First-principles data

The S interstitial (Sᵢ) in tetragonal moly disilicide (MoSi₂) (I4/mmm) (under 1 bar each of H2S and H2, if no compound forms) was studied in RPBE on rescaled r2SCAN geometries (remark: not checked against measurements), where its common logarithm of the equilibrium S-to-host atom ratio in solid solution at 100 °C equals -90.8, its common logarithm of the equilibrium S-to-host atom ratio in solid solution at 400 °C equals -51.4 and its common logarithm of the equilibrium S-to-host atom ratio in solid solution at 800 °C equals -33.1.
The S interstitial (Sᵢ) in cubic aluminium (Al) (Fm3̄m) (under 1 bar each of H2S and H2, if no compound forms) was studied in PBEsol on rescaled r2SCAN geometries (remark: not checked against measurements), where its common logarithm of the equilibrium S-to-host atom ratio in solid solution at 100 °C equals -26.1, its common logarithm of the equilibrium S-to-host atom ratio in solid solution at 400 °C equals -15.5 and its common logarithm of the equilibrium S-to-host atom ratio in solid solution at 800 °C equals -10.5.
Within r2SCAN on rescaled RPBE geometries, the S interstitial (Sᵢ) in cubic cobalt metal (Co) (Fm3̄m) (ferromagnetic, under 1 bar each of H2S and H2, if no compound forms) (remark: not checked against measurements; this functional tends to overestimate metals' moments) is found to have a common logarithm of the equilibrium S-to-host atom ratio in solid solution at 100 °C of -46.0, a common logarithm of the equilibrium S-to-host atom ratio in solid solution at 400 °C of -26.8 and a common logarithm of the equilibrium S-to-host atom ratio in solid solution at 800 °C of -17.8.
Interstitial S in Ti2N (P42/mnm) (S takes a site of N and pushes that atom out, under 1 bar each of H2S and H2, if no compound forms) was studied in RPBE on rescaled r2SCAN geometries (remark: not checked against measurements; the lowest interstitial has a host atom off its site, which may take a high barrier to reach; in the undisturbed crystal it would dissolve less, bind to vacancies more strongly and perhaps move faster), where its common logarithm of the equilibrium S-to-host atom ratio in solid solution at 100 °C equals -8.9, its common logarithm of the equilibrium S-to-host atom ratio in solid solution at 400 °C equals -6.1 and its common logarithm of the equilibrium S-to-host atom ratio in solid solution at 800 °C equals -4.7.
The S interstitial (Sᵢ) in orthorhombic titanium disilicide (TiSi₂) (Cmcm) (under 1 bar of S2, if no compound forms) was studied in RPBE on rescaled r2SCAN geometries (remark: not checked against measurements), where its common logarithm of the equilibrium S-to-host atom ratio in solid solution at 100 °C equals -62.1, its common logarithm of the equilibrium S-to-host atom ratio in solid solution at 400 °C equals -36.6 and its common logarithm of the equilibrium S-to-host atom ratio in solid solution at 800 °C equals -24.8.
The S interstitial (Sᵢ) in orthorhombic iridium monosilicide (IrSi) (Pnma) (under 1 bar each of H2S and H2, if no compound forms) was studied in r2SCAN+rVV10 on rescaled r2SCAN geometries (remark: not checked against measurements), where its common logarithm of the equilibrium S-to-host atom ratio in solid solution at 100 °C equals -43.5, its common logarithm of the equilibrium S-to-host atom ratio in solid solution at 400 °C equals -25.6 and its common logarithm of the equilibrium S-to-host atom ratio in solid solution at 800 °C equals -17.2.
S trapped at a vacancy in tetragonal elemental tantalum (Ta) (P4₂/mnm) (the lowest of the inequivalent Ta sites, vacancies in equilibrium, under 1 bar of S2, if no compound forms) was studied in r2SCAN+rVV10 on rescaled r2SCAN geometries (remark: not checked against measurements; beyond the dilute limit, so only a formal value), where its common logarithm of the equilibrium S-to-host atom ratio in solid solution at 100 °C equals 13.0, its common logarithm of the equilibrium S-to-host atom ratio in solid solution at 400 °C equals 4.8 and its common logarithm of the equilibrium S-to-host atom ratio in solid solution at 800 °C equals 1.1.